DFT results

Pt₂AgSn in P4/mmm was studied in r2SCAN, where its imaginary dielectric function ε_2 (interband only) at 0.5 eV equals 23, its imaginary dielectric function ε_2 (interband only) at 0.75 eV equals 21, its imaginary dielectric function ε_2 (interband only) at 1 eV equals 8.7, its imaginary dielectric function ε_2 (interband only) at 1.25 eV equals 11, its imaginary dielectric function ε_2 (interband only) at 1.5 eV equals 16 and its imaginary dielectric function ε_2 (interband only) at 2 eV equals 19.
YNiRh₂B in P4/mmm was studied in r2SCAN, where its imaginary dielectric function ε_2 (interband only) at 0.5 eV equals 7.6, its imaginary dielectric function ε_2 (interband only) at 0.75 eV equals 18, its imaginary dielectric function ε_2 (interband only) at 1 eV equals 22, its imaginary dielectric function ε_2 (interband only) at 1.25 eV equals 31, its imaginary dielectric function ε_2 (interband only) at 1.5 eV equals 32 and its imaginary dielectric function ε_2 (interband only) at 2 eV equals 35.